Computed values

At the LC-ωPBE-D3(BJ)/SMD//B3LYP-D4 level, Si-O bond cleavage in Si(OH)3-OB(OH)2 (a borosilicate glass cluster model) by H3PO4 with H3O⁺ in aqueous solution (explicit solvation by 3 extra waters, 1 molar etchant in preassociated form, associative channel) (remark: this method missed its lab check; the change with temperature is unreliable) shows a per-bond log10 TST rate (rate in s⁻¹) for 1 M preassociated etchant at T = 80 °C of 1.2 and a per-bond log10 TST rate (rate in s⁻¹) for 1 M preassociated etchant at T = 160 °C of 1.0.
At the r2SCAN on r2SCAN+rVV10 geometries level, a Mo atom (bonded to 6 C) of intact adsorbed Mo(CO)6 on pristine (0001) facet of hexagonal-phase La2O3 (areal coverage of 0.83 per square nanometer) (remark: a bond of the surface opens; a little less sure, as it converged slowly) shows a Bader charge on Mo in the core-hole state, including the charge of the hole of 1.07 e and a Bader electron gain ΔN of the adsorbate in response to core ionization (overestimates the transferred charge) of 0.17.
According to a mean-field microkinetic model on RPBE//rev-vdW-DF2 (worse than guessing on published processes), thermal ALD of CuAl2 on Al-terminated θ-CuAl2(001) from Cu(dmap)2, then AlH(CH3)2 (doses: 10 Pa for 2 s then 100 Pa for 10 s, with 5 s purges, dmap: 1-dimethylamino-2-propoxide) (remark: this model missed its lab check; the precursor already loosens a ligand as it lands; the model has no sink for the precursor's carbon, so any that stays limits growth; saturation is unsure, as dense layers rebuild the surface; the cycles deposit an excess of the co-reactant's metal, with solid Al2O3 favoured; the co-reactant alone keeps depositing its own metal) has a net per-cycle Al growth at 200 °C of 17 atoms/nm², a net per-cycle Cu growth at 200 °C of 0.00 atoms/nm², a net per-cycle Al growth at 300 °C of 120 atoms/nm², a net per-cycle Cu growth at 300 °C of 0.00 atoms/nm², a net per-cycle Al growth at 400 °C of 910 atoms/nm² and a net per-cycle Cu growth at 400 °C of 0.00 atoms/nm².
At the HSE06-D3(BJ)//r2SCAN+rVV10 with a ωB97M-V cluster correction level, the etch step (*O)3Si(OH) + HF(g) + H2O(g) → (*O)2SiF(OH) + *OH + H2O(g) (HF breaking the Si-O back bond, with H2O as the proton's relay) on amorphous SiO2 terminated with free OH groups at 1.4 per nm² (initial d(Si-O) = 1.62, 1.63, 1.65, 1.66 Å at the reacting Si, 1.66 Å bond broken, cell area 1.45 nm²) (remark: r2SCAN+rVV10 missed its lab check on barriers; one patch of a glass that a learned potential made; one site of one small amorphous model; the surface is metastable, as it has a lower form) shows an energy barrier from the adsorbed reactants to the transition state of 0.67 eV.
At the DD-RSH-CAM level, a Se_O center in trigonal yttrium oxyfluoride (remark: a charge may not be stable; the carriers may be the host's own) shows an E_ZPL (hole capture, initial charge -1) of 7.22 eV, a reorganisation energy λ for hole capture by a centre of charge -1 of 1.24 eV, an average phonon energy ⟨ħω⟩ for hole trapping at a defect of charge -1 of 59 meV, a Huang–Rhys factor S (lower bound, hole capture, q = -1) of 21.1, a classical barrier for nonradiative hole capture in charge state -1 of 7.19 eV and an emission peak energy for radiative hole capture in charge state -1 of 5.98 eV.
At the HSE06 on r2SCAN geometries level, an O atom (bonded to 1 Ga and 2 Zn; 3.95 Å from the defect) at an O vacancy (charge 0; the missing O was bonded to 3 Ga; nearest metals Ga at 1.5 Å, Ga at 1.6 Å, Ga at 2.8 Å, Ga at 3.1 Å and Ga at 3.7 Å) in amorphous gallium-zinc oxide (5:1 Ga:Zn) (remark: such values missed their lab check; a learned potential made the glass) shows a ¹⁷O quadrupolar coupling constant C_Q of 5.12 MHz.
According to HSE06 ΔSCF, an O atom (bonded to 2 Si at 1.62 to 1.66 Å with an angle of 129°; 5.2 Å from the defect's centre; 0.8 Å into the amorphous SiO2 from the interface) at interstitial H (charge 0; spin moment 1 μB; 0.9 Å into the amorphous SiO2 from the interface) in a stack of SiO2 on Si0.75Ge0.25(001) strained to Si (remark: atoms' shifts narrowly missed their lab check; one small model of the interface; the alloy is an ordered stand-in; the mean of any spin-split line) has an E_B − ⟨E_B⟩ for O 1s (average taken inside the amorphous SiO2 without the defect) of -1.17 eV.
According to r2SCAN, a Ga atom (neighbours O at 1.84, 1.85, 1.90 and 1.91 Å; nearest metal Ga at 3.07 Å; 3.9 Å from the defect) at an O vacancy holding one H (charge 0; as H on metal; the missing O was bonded to 1 In and 2 Ga; nearest metals Ga at 1.8 Å, Ga at 2.2 Å, In at 2.2 Å, Ga at 2.9 Å and Ga at 3.3 Å) in amorphous indium-gallium oxide (1:5 In:Ga) (remark: a learned potential made the glass; it may ionize in a larger cell; this form is never the stable one in HSE06) has a s-projected atomic spin population (PAW sphere) of 0.007 electrons, a l = 1 projected spin population in the atom's PAW augmentation sphere of 0.007 electrons and a d spin density integrated over the atom's PAW sphere of 0.007 electrons.
At the RPBE at r2SCAN's lattice level, the (Si_Y + N_O) complex in bixbyite yttria (charge +2, C1 symmetry, local vibrational mode: the highest of 5, shared by the defect's Si and N) (remark: its lab check passed, but had no case like this) shows a harmonic frequency ω of 845 cm⁻¹.
According to r2SCAN, an O atom (bonded to 2 In and 2 Zn; 3.58 Å from the defect) at interstitial H (charge -1; as a hydroxyl; nearest metals Zn at 2.6 Å, Zn at 2.6 Å, Zn at 2.6 Å, Ga at 2.6 Å and Zn at 2.8 Å) in amorphous multicomponent oxide with In, Ga and Zn cations in a mole ratio of 1:3:6 (remark: such values missed their lab check; a learned potential made the glass; it may ionize in a larger cell; metals trap two of the electrons, and in HSE06 such forms are almost never as stable as charge +1; includes a lasting rearrangement of the glass) has a ¹⁷O quadrupolar coupling constant C_Q of -1.89 MHz and a quadrupole asymmetry parameter η of 0.79.
According to HSE06 on r2SCAN geometries, a Ga atom (bonded to 4 O; 3.46 Å from the defect) at an O vacancy (charge 0; the missing O was bonded to 1 Ga and 2 Zn; nearest metals Ga at 1.5 Å, Zn at 1.5 Å, Zn at 1.9 Å, Ga at 3.0 Å and Zn at 3.3 Å) in amorphous gallium-zinc oxide (1:2 Ga:Zn) (remark: such values missed their lab check; a learned potential made the glass) has a ⁷¹Ga quadrupolar coupling constant C_Q of -7.4 MHz.
According to HSE06-D3(BJ)//r2SCAN+rVV10, the etch step (*Ge)2(*GeF)GeF + NH3(g) → (*Ge)2(*GeF)Ge(NH2) + HF(g) (NH3 replacing F) on F-terminated Ge(100)-(2×1) (one F per dimer atom) (A_cell = 1.28 nm²) (remark: r2SCAN+rVV10 missed its lab check on barriers; a lower path may exist) has an energy barrier from the adsorbed reactants to the transition state of 0.41 eV, a transition-state energy minus the sum of the isolated reactant energies of -0.39 eV, a reverse energy barrier ΔE‡ relative to an intermediate of 0.21 eV and an overall reaction barrier, taken as the greatest climb from any state to a later one on the energy profile including desorption of 0.95 eV.
According to r2SCAN + Landauer transport, Mn replacing Ni at a (111) twin boundary in NiSi (MnP-type) (number of solute atoms per unit GB area = 0.88 nm⁻²) (remark: this method missed its lab check on pure metals' clean boundaries; what a magnetic solute adds depends strongly on the functional; may not be converged) has an AR_↑ of 3.13 fΩ m² and a spin-down areal resistance of 3.36 fΩ m².
At the r2SCAN+rVV10 level, a surface Ti atom (bonded to 2 F and 4 O, and to N of the adsorbate; 1.3 Å below the adsorbate-free surface's top heavy atom) beside intact adsorbed pyridine on fluorinated (101) surface of anatase TiO2 carrying 5.2 terminal (singly bonded) and 5.2 bridging F per nm² (areal coverage of 0.86 per square nanometer) shows a shortest Ti–F bond length of 1.77 Å, a Ti-F bond length (max) of 1.94 Å, a shortest Ti–O bond length of 1.90 Å, a Ti-O bond length (max) of 2.46 Å and a bond length between surface Ti and adsorbate N of 2.28 Å.
According to ωB97M-V/C-PCM//B3LYP-D4, the aqueous cleavage of the Si-N bond of SiF3-NHSiH3 (a cluster model of silicon nitride) by F⁻ (6 further explicit waters, etchant at 1 mol/L, associative path) (remark: this method missed its lab check) has a Gibbs energy change ΔG for forming the prereaction complex from the separated reactants at 25 °C of 22.8 kJ/mol, a first transition-state free energy referenced to the reactants at infinite separation (silicon–fluorine bond formation, 25 °C) of 28.6 kJ/mol, a relative free energy ΔG of the adduct IM1 at 25 °C (separated reactants taken as zero) of -34.5 kJ/mol, a G(TS2) − ΣG(isolated reactants) for the Si–O bond-forming step at 25 °C of -8.4 kJ/mol, a relative Gibbs energy of the adduct INT2 (25 °C, separated reactants as zero) of -10.0 kJ/mol and a TS3 free energy referenced to the free reactants (H transfer, 25 °C) of -0.4 kJ/mol.
According to r2SCAN, a Zn atom (bonded to 4 O; 3.43 Å from the defect) at interstitial H (charge -1; as a hydroxyl; nearest metals Zn at 2.5 Å, In at 2.7 Å, In at 2.9 Å, In at 2.9 Å and In at 3.1 Å) in amorphous indium-zinc oxide (5:1 In:Zn) (remark: such values missed their lab check; a learned potential made the glass; it may ionize in a larger cell; metals trap two of the electrons, and in HSE06 such forms are almost never as stable as charge +1; includes a lasting rearrangement of the glass) has a C_Q (e²qQ/h) of ⁶⁷Zn of -24.2 MHz and a quadrupole asymmetry parameter η of 0.19.